[r2SCAN+rVV10] Ge3O4F4 (Pm, #6): magnetization M = 0.00 μ_B/atom
[r2SCAN+rVV10] Cs2Tl2SI2 (I4/mmm, #139): magnetization M = 0.00 μ_B/atom
[r²SCAN] CsNaCa2Bi2 (P-3m1, #164): magnetization M = 0.00 μ_B/atom
[r²SCAN] MnRuOs3 (Pmma): magnetization M = 0.00 μ_B/atom
[r2SCAN+rVV10] Na2Ag2SiS4 (Fddd, #70): magnetization M = 0.00 μ_B/atom
[GGA-PBE] Ca6Pt3Sn (P6_3mc, #186): magnetization M = 0.00 μ_B/atom
[r2SCAN+U] Na2VSiO5 (P4/nmm, #129): magnetization M = 0.00 μ_B/atom
[r²SCAN] Li3CaMg2N3 (P6_3/mmc, #194): magnetization M = 0.00 μ_B/atom
[HSE06+D3] BiGaTe2Se (P3m1): magnetization M = 0.00 μ_B/atom
[r2SCAN+rVV10] (C2H3N)2(Br2) (C2/m, #12): magnetization M = 0.00 μ_B/atom
[r²SCAN] YPd2Pt (Cmcm, #63): magnetization M = 0.00 μ_B/atom
[r²SCAN] NaPbFe2O6 (P1, #1) (remark: the magnetic order is undecided): magnetization M = 0.00 μ_B/atom
[r²SCAN] WRe5B2 (Amm2): magnetization M = 0.00 μ_B/atom
[r2SCANh] Sr2NbO3N (P2_1, #4): magnetization M = 0.00 μ_B/atom
[r2SCANh] Dion–Jacobson layered perovskite CsLaNb2O7: magnetization M = 0.00 μ_B/atom
[r2SCAN+rVV10] NaZnSb (P6_3/mmc, #194): magnetization M = 0.00 μ_B/atom